[PBE] tetragonal ZnCdS₂ (space group P-4m2, #115): calculated smallest valence-to-conduction band gap at the same k-point = 1.364 eV
[PBEsol] tetragonal ZnP₄ (zinc tetraphosphide) (space group P4₁2₁2, #92), +2.4% uniaxial strain along [100], other dimensions held (remark: doubtful): conduction-band effective mass = 0.55 m₀
[r²SCAN+rVV10] tetragonal CdPb₂F₆ (space group I4/mmm, #139): volume = 15.0 A^3/atom
[PBE+D3(BJ)] monoclinic InSb₃Se₃Te₃ (space group Cm, #8): average In-site bond length (6 nearest neighbors) = 2.919 Å
[RPBE] hcp Mg (space group P63/mmc), at 1.5 GPa: D(E) averaged from about 0.2 eV below to about 0.2 eV above EF = 0.425 states/eV per atom, polarization-averaged intraband plasma energy = 7.577 eV, intraband plasma energy for polarisation parallel to the basal plane = 7.399 eV, ωp ∥ c = 7.922 eV, direction-averaged resistivity scaling figure of merit (ρ0λ) = 9.777 10⁻¹⁶ Ω m², bulk resistivity × MFP, basal plane = 10.09 10⁻¹⁶ Ω m²
[LDA] monoclinic NbTaLi₂O₆ (space group C2/c, #15) (remark: doubtful): hole conductivity effective mass (directional harmonic mean) = 1.647 m₀
[PBE+D3(BJ)] orthorhombic Sn₃GeO₈ (space group Pmmm, #47): calculated band gap = 0.62 eV
[PBE] LuAlZr2O7 (space group Imma) (remark: doubtful: it includes the strain energy of another functional's geometry): formation energy = -2.96 eV atom⁻¹